First-principles data

Compound, System, Theory, Remark, Change in band position relative to the Fermi level in cation plane 1 on introducing the defect [eV], Change in band position relative to the Fermi level in cation plane 2 on introducing the defect [eV], Change in band position relative to the Fermi level in cation plane 3 on introducing the defect [eV], Change in band position relative to the Fermi level in cation plane 4 on introducing the defect [eV], Change in band position relative to the Fermi level in cation plane 5 on introducing the defect [eV], Change in band position relative to the Fermi level in cation plane 6 on introducing the defect [eV]
ferroelectric Pca2_1 Hf₀.₅Zr₀.₅O₂(001) film sandwiched between Ti-terminated TiN(111) electrodes under short-circuit conditions, "8 cation planes thick, ordered alloy, rock-salt TiN strained to fit the film, abrupt single-domain model, polarization counted from cubic fluorite, polarized from bottom to top, with one O vacancy in the outermost layer at the bottom interface, one per 79 Å², neutral cell, planes counted from the interface that the polarization points away from", r²SCAN+rVV10, not checked against measurements; the film became distorted at an interface, 0.08, 0.01, 0.01, 0.01, 0.00, -0.01
ferroelectric o-phase (Pca21) Hf₀.₅Zr₀.₅O₂ (001) layer between two grounded Mo (110) contacts, "8 cation planes thick, ordered alloy, bcc Mo strained to fit the film, abrupt single-domain model, polarization counted from cubic fluorite, polarized from bottom to top, with one O vacancy between cation planes 7 and 8 from the bottom, on a site that is fourfold in the bulk, one per 79 Å², neutral cell, planes counted from the interface that the polarization points away from", r²SCAN+rVV10, not checked against measurements, 0.01, 0.02, 0.03, 0.04, 0.05, 0.05